Formula  Symmetry  System  Theory  Remark  Result
NbMo<sub>3</sub>Se<sub>7</sub>Te  P1  -  mBEEF  -  density of states within about 0.4 eV of the Fermi energy 0.373 states/eV per atom
RuRh<sub>4</sub>Al<sub>5</sub>  P4/mmm  -  SOGGA11  -  density of states within about 0.4 eV of the Fermi energy 0.266 states/eV per atom
Ti5In2Sb  I4/mmm  neutral Ti vacancy (next to 4 Sb and 8 Ti), 32-atom cell  DFT (PBEsol)  -  density of states within about 0.4 eV of the Fermi energy 0.980 states/eV per atom
ZnMnAsO  P4/nmm  As<sub>Mn</sub><sup>0</sup> defect, 32 atoms per supercell  WC  -  density of states within about 0.4 eV of the Fermi energy 0.324 states/eV per atom; spin polarisation of the electronic states near the Fermi level 11.41 %; total spin magnetic moment of the cell 5.377 μ_B; maximum local spin moment 4.146 μ_B
ordered Sn<sub>2</sub>SbTe<sub>2.5</sub>Se<sub>1.5</sub>  P1  -  HLE17  -  density of states within about 0.4 eV of the Fermi energy 0.406 states/eV per atom
NbMo3S7Se  Pm  -  GFN1-xTB (tight binding)  -  density of states within about 0.4 eV of the Fermi energy 0.407 states/eV per atom
YScSe<sub>2</sub>  P-3m1  Sc<sub>Se</sub><sup>0</sup> defect, 36 atoms per supercell  DFT (PBEsol)  -  density of states within about 0.4 eV of the Fermi energy 0.704 states/eV per atom
NiCo<sub>3</sub>Al<sub>2</sub>  P4/mmm  -  DFT (r2SCAN)  doubtful  density of states within about 0.4 eV of the Fermi energy 0.653 states/eV per atom; spin polarisation of the electronic states near the Fermi level -56.54 %; maximum local spin moment 1.424 μ_B
Ca<sub>3</sub>IrSn<sub>3</sub>  P-1  -  HSEsol  -  density of states within about 0.4 eV of the Fermi energy 0.339 states/eV per atom
Ta<sub>3</sub>W<sub>3</sub>Mo  Cm  Nb<sub>W</sub> defect (site 1 of 3), substitution level 1/12  SG4  -  density of states within about 0.4 eV of the Fermi energy 0.693 states/eV per atom
Ta2WGe3Si3  C2  neutral Si-on-Ge antisite (14-fold site), 27-atom cell  r2SCAN+rVV10  -  density of states within about 0.4 eV of the Fermi energy 0.272 states/eV per atom
Ge<sub>6</sub>C  C2/m  P<sub>Ge</sub> defect (site 5 of 6), substitution level 1/24  DFT (PBEsol)  -  density of states within about 0.4 eV of the Fermi energy 0.111 states/eV per atom
Sc<sub>4</sub>AuZn<sub>3</sub>  P4/mmm  Mg<sub>Zn</sub> defect (site 3 of 3), substitution level 1/12  DFT (r2SCAN)  -  density of states within about 0.4 eV of the Fermi energy 0.676 states/eV per atom
Ti<sub>3</sub>RhZn<sub>2</sub>  P4mm  Cd<sub>Zn</sub> defect (next to 1 Rh, 9 Ti and 4 Zn), substitution level 1/8  hybrid DFT (HSE06)  -  density of states within about 0.4 eV of the Fermi energy 0.451 states/eV per atom
TaNb4Si3  C2/c  neutral Nb vacancy, 32-atom cell  DFT (PBEsol)  -  density of states within about 0.4 eV of the Fermi energy 0.590 states/eV per atom
Zr<sub>4</sub>O  R-3  -  hybrid DFT (HSE06)  -  density of states within about 0.4 eV of the Fermi energy 0.400 states/eV per atom
ScPdCuSn  F-43m  Al<sub>Sn</sub> defect, substitution level 1/8  hybrid DFT (HSE06)  -  density of states within about 0.4 eV of the Fermi energy 0.281 states/eV per atom
YScPd<sub>2</sub>  Fm-3m  -  DFT (r2SCAN)  -  density of states within about 0.4 eV of the Fermi energy 0.633 states/eV per atom
PdNiGe  P4/nmm  Bi substituting for Ni, 1 in 8  BEEF-vdW  -  density of states within about 0.4 eV of the Fermi energy 0.464 states/eV per atom
Au6InBi5  R32  -  r2SCAN+SOC  -  density of states within about 0.4 eV of the Fermi energy 0.378 states/eV per atom
Sc<sub>2</sub>SbTe  R-3m  Mo<sub>Sc</sub> defect, substitution level 1/14  HISS  doubtful: this method may have relaxed the cell to another structure than the given one  density of states within about 0.4 eV of the Fermi energy 0.319 states/eV per atom
ScZrCoGe2  C2/m  neutral Zr interstitial, 30-atom cell  hybrid DFT (HSE06)  -  density of states within about 0.4 eV of the Fermi energy 0.357 states/eV per atom
Rh<sub>2</sub>Pd<sub>7</sub>  P-31m  -  r2SCAN+SOC  -  density of states within about 0.4 eV of the Fermi energy 1.678 states/eV per atom
Re6Fe6Al3Ga  Fmm2  -  DFT (PBEsol)  -  density of states within about 0.4 eV of the Fermi energy 0.944 states/eV per atom; spin polarisation of the electronic states near the Fermi level -10.89 %; maximum local spin moment 2.164 μ_B